Calculated properties

formula; space group; case; functional; remark; formation enthalpy [eV]
MnFeSi2; P21; neutral H interstitial, 32-atom cell, from the pure elements; DFT (PBEsol); -; 0.2
Zr2CoNi3Si4; P-4m2; neutral Co-on-Zr antisite, 40-atom cell, from the pure elements; DFT-LDA; doubtful: it includes the strain energy of another functional's geometry; 4.3
LaRh2P2; I4/mmm; neutral Rh vacancy (5-fold site), 30-atom cell, from the pure elements; DFT (PBEsol); -; 2.4
tetragonal AgAlSiTe₄; I-4, No. 82; neutral antisite aluminum on the silicon sublattice, 35-atom cell, chemical potentials of the pure elements; WC; doubtful: it includes the strain energy of another functional's geometry; -0.4
monoclinic CuLa₆Se₅; C2/m, No. 12; neutral lanthanum-site vacancy (site 2 of 2), 36-atom cell, chemical potentials of the pure elements; WC; doubtful: it includes the strain energy of another functional's geometry; 3.0
rhombohedral H₂HfSe; R-3m, No. 166; neutral hafnium-site vacancy, 32-atom cell, chemical potentials of the pure elements; MACE-MPA-0+D3(BJ) (machine-learned potential); -; 5.6
NbMoSe2Te2; P-6m2; neutral Mo-on-Te antisite, 24-atom cell, from the pure elements; PET-MAD-S 1.6 (machine-learned potential); doubtful: it includes the strain energy of another functional's geometry; 3.7
ScVF6; Fm-3m; neutral Sc vacancy, 32-atom cell, from the pure elements; r2SCAN meta-GGA; doubtful: the run may have ended in a false, metastable or unconverged electronic or spin state; 9.0